{"formula": "pristine Cu(110)", "case": "ordered monolayer of the thiol C12H26S (R-SH → RS* + ½ H2, R = dodecyl), 3.72 molecules per nm², 1 per cell", "xc": "optB88-vdW on rev-vdW-DF2 geometries", "remark": "this kind of calculation missed its lab check; without the metal adatoms that real thiolates bind; such changes were mostly too negative; noisy by about 0.05 eV; a thicker slab binds a little more weakly", "work function shift ΔΦ on coating [eV]": -0.74}
{"formula": "bare RuO2(110)", "case": "ordered monolayer of the sulfonic acid C8H18O3S (R-SO3H → RSO3* + H*, R = octyl, H* on a surface anion), 2.55 molecules per nm², 1 per cell", "xc": "optB88-vdW on rev-vdW-DF2 geometries", "remark": "this kind of calculation missed its lab check; r2SCAN+rVV10's magnetism here may be an artefact; such changes were mostly too negative; noisy by about 0.05 eV; without spin, though the layer may be magnetic", "work function shift ΔΦ on coating [eV]": -1.09}
{"formula": "adsorbate-free anatase TiO2(101)", "case": "ordered monolayer of the carboxylic acid C7HF5O2 (R-COOH → RCOO* + H*, R = pentafluorophenyl, H* on a surface anion), 2.58 molecules per nm², 1 per cell", "xc": "optB88-vdW on rev-vdW-DF2 geometries", "remark": "this kind of calculation missed its lab check; such changes were mostly too negative", "surface-dipole contribution to the work function change on coating (vacuum-level step, no band bending) [eV]": -0.61}
{"formula": "unmodified MgO (100) surface", "case": "ordered monolayer of the alcohol C8H18O (R-OH → RO* + H*, R = octyl, H* on a surface anion), 3.79 molecules per nm², 1 per cell", "xc": "r2SCAN+rVV10 on rev-vdW-DF2 geometries", "remark": "this kind of calculation missed its lab check; such changes were mostly too negative; protons moved, so the layer isn't quite the equation's product", "surface-dipole contribution to the work function change on coating (vacuum-level step, no band bending) [eV]": -0.46}
{"formula": "unmodified RuAl (110) surface", "case": "ordered monolayer of the thiol C12H26S (R-SH → RS* + ½ H2, R = dodecyl), 5.32 molecules per nm², 2 per cell", "xc": "optB88-vdW on rev-vdW-DF2 geometries", "remark": "this kind of calculation missed its lab check; r2SCAN+rVV10's magnetism here may be an artefact; such changes were mostly too negative; noisy by about 0.05 eV", "work function shift ΔΦ on coating [eV]": -1.39}
{"formula": "pristine Ir(111)", "case": "ordered monolayer of the carboxylic acid C12H25NO2 (R-COOH → RCOO* + ½ H2, R = 11-aminoundecyl), 3.93 molecules per nm², 1 per cell", "xc": "r2SCAN+rVV10 on rev-vdW-DF2 geometries", "remark": "this kind of calculation missed its lab check; such changes were mostly too negative", "work function shift ΔΦ on coating [eV]": -2.87}
{"formula": "pristine Ni(111)", "case": "ordered monolayer of the carboxylic acid C12H24O3 (R-COOH → RCOO* + ½ H2, R = 11-hydroxyundecyl), 4.81 molecules per nm², 1 per cell", "xc": "r2SCAN+rVV10 on rev-vdW-DF2 geometries", "remark": "this kind of calculation missed its lab check; such changes were mostly too negative", "work function shift ΔΦ on coating [eV]": -2.11}
{"formula": "bare Pt(111)", "case": "ordered monolayer of the sulfonic acid C8H18O3S (R-SO3H → RSO3* + ½ H2, R = octyl), 5 molecules per nm², 1 per cell", "xc": "BEEF-vdW on rev-vdW-DF2 geometries", "remark": "this kind of calculation missed its lab check; such changes were mostly too negative; includes a rearrangement of the surface", "work function shift ΔΦ on coating [eV]": -2.23}
{"formula": "bare wurtzite ZnO(10-10)", "case": "ordered monolayer of the phosphonic acid C11H25O4P (R-PO(OH)2 → RPO3H* + H*, R = 11-hydroxyundecyl, H* on a surface anion), 2.39 molecules per nm², 2 per cell", "xc": "rev-vdW-DF2", "remark": "this kind of calculation missed its lab check; such changes were mostly too negative; protons moved, so the layer isn't quite the equation's product", "surface-dipole contribution to the work function change on coating (vacuum-level step, no band bending) [eV]": 0.25}
{"formula": "α-Al2O3 (surface orientation (1-102), no adsorbates)", "case": "ordered monolayer of the alcohol C12H26O (R-OH → RO* + H*, R = dodecyl, H* on a surface anion), 2.74 molecules per nm², 2 per cell", "xc": "rev-vdW-DF2", "remark": "this kind of calculation missed its lab check; such changes were mostly too negative", "surface-dipole contribution to the work function change on coating (vacuum-level step, no band bending) [eV]": -0.69}
{"formula": "uncovered (110) surface of SnO2 with the rutile structure", "case": "ordered monolayer of the phosphonic acid C11H25O4P (R-PO(OH)2 → RPO3H* + H*, R = 11-hydroxyundecyl, H* on a surface anion), 3.11 molecules per nm², 2 per cell", "xc": "rev-vdW-DF2", "remark": "this kind of calculation missed its lab check; sensitive to the slab's thickness; such changes were mostly too negative; a proton has passed between the heads, so the equation gives their average form", "surface-dipole contribution to the work function change on coating (vacuum-level step, no band bending) [eV]": -1.37}
{"formula": "bare AlN(10-10)", "case": "ordered monolayer of the phosphonic acid C6H2F5O3P (R-PO(OH)2 → RPO3H* + H*, R = pentafluorophenyl, H* on a surface anion), 3.24 molecules per nm², 2 per cell", "xc": "BEEF-vdW on rev-vdW-DF2 geometries", "remark": "this kind of calculation missed its lab check; such changes were mostly too negative; protons moved, so the layer isn't quite the equation's product", "surface-dipole contribution to the work function change on coating (vacuum-level step, no band bending) [eV]": 2.52}
{"formula": "pristine Rh(111)", "case": "ordered monolayer of the phosphonic acid C11H25O4P (R-PO(OH)2 → RPO3H* + ½ H2, R = 11-hydroxyundecyl), 4.6 molecules per nm², 2 per cell", "xc": "rev-vdW-DF2", "remark": "this kind of calculation missed its lab check; such changes were mostly too negative", "work function shift ΔΦ on coating [eV]": -1.71}
{"formula": "pristine Ta(110)", "case": "ordered monolayer of the phosphonic acid C2H7O3P (R-PO(OH)2 → RPO3H* + ½ H2, R = ethyl), 3.72 molecules per nm², 2 per cell", "xc": "rev-vdW-DF2", "remark": "this kind of calculation missed its lab check; such changes were mostly too negative", "work function shift ΔΦ on coating [eV]": -2.87}
{"formula": "pristine Au(111)", "case": "ordered monolayer of the phosphonic acid C4H11O3P (R-PO(OH)2 → RPO3* + H2, R = butyl), 3.43 molecules per nm², 1 per cell", "xc": "optB88-vdW on rev-vdW-DF2 geometries", "remark": "this kind of calculation missed its lab check; such changes were mostly too negative; noisy by about 0.05 eV; without the herringbone reconstruction", "work function shift ΔΦ on coating [eV]": 0.32}
{"formula": "unpassivated (0001) face of hexagonal La2O3", "case": "ordered monolayer of the carboxylic acid C13H26O2 (R-COOH → RCOO* + H*, R = dodecyl, H* on a surface anion), 4.99 molecules per nm², 2 per cell", "xc": "r2SCAN+rVV10 on rev-vdW-DF2 geometries", "remark": "this kind of calculation missed its lab check; such changes were mostly too negative; includes a rearrangement of the surface", "surface-dipole contribution to the work function change on coating (vacuum-level step, no band bending) [eV]": -0.35}
{"formula": "α-quartz SiO2(0001) slab with a geminal hydroxyl coverage of 9.7 OH/nm²", "case": "ordered monolayer of the silanetriol C6H3F5O3Si (O-H* + R-Si(OH)3 → O-Si(OH)2R* + H2O, R = pentafluorophenyl), 2.44 molecules per nm², 1 per cell", "xc": "optB88-vdW on rev-vdW-DF2 geometries", "remark": "this kind of calculation missed its lab check; such changes were mostly too negative; the silanes aren't cross-linked", "surface-dipole contribution to the work function change on coating (vacuum-level step, no band bending) [eV]": 0.10}
{"formula": "pristine Al(111)", "case": "ordered monolayer of the thiol C12H26S (R-SH → RS* + ½ H2, R = dodecyl), 4.15 molecules per nm², 2 per cell", "xc": "optB88-vdW on rev-vdW-DF2 geometries", "remark": "this kind of calculation missed its lab check; such changes were mostly too negative; noisy by about 0.05 eV; a thicker slab binds a little more weakly", "work function shift ΔΦ on coating [eV]": -0.77}
{"formula": "bare tetragonal SrTiO3(001), TiO2-ended", "case": "ordered monolayer of the carboxylic acid C5H10O2 (R-COOH → RCOO* + H*, R = butyl, H* on a surface anion), 4.95 molecules per nm², 3 per cell", "xc": "r2SCAN+rVV10 on rev-vdW-DF2 geometries", "remark": "this kind of calculation missed its lab check; such changes were mostly too negative", "surface-dipole contribution to the work function change on coating (vacuum-level step, no band bending) [eV]": -0.63}
{"formula": "adsorbate-free θ-phase TaN(0001) with Ta as the top layer", "case": "ordered monolayer of the phosphonic acid C12H27O3P (R-PO(OH)2 → RPO3H* + ½ H2, R = dodecyl), 3.36 molecules per nm², 1 per cell", "xc": "optB88-vdW on rev-vdW-DF2 geometries", "remark": "this kind of calculation missed its lab check; such changes were mostly too negative; noisy by about 0.05 eV; a packing that reacted further is lower, so the layer may not last", "work function shift ΔΦ on coating [eV]": -3.02}
{"formula": "unmodified GaN (10-10) surface", "case": "ordered monolayer of the carboxylic acid C12H25NO2 (R-COOH → RCOO* + H*, R = 11-aminoundecyl, H* on a surface anion), 4.06 molecules per nm², 2 per cell", "xc": "rev-vdW-DF2", "remark": "this kind of calculation missed its lab check; such changes were mostly too negative", "surface-dipole contribution to the work function change on coating (vacuum-level step, no band bending) [eV]": -0.85}
{"formula": "unmodified TiN (100) surface", "case": "ordered monolayer of the carboxylic acid C12H24O3 (R-COOH → RCOO* + ½ H2, R = 11-hydroxyundecyl), 3.74 molecules per nm², 1 per cell", "xc": "r2SCAN+rVV10 on rev-vdW-DF2 geometries", "remark": "this kind of calculation missed its lab check; such changes were mostly too negative", "work function shift ΔΦ on coating [eV]": 0.72}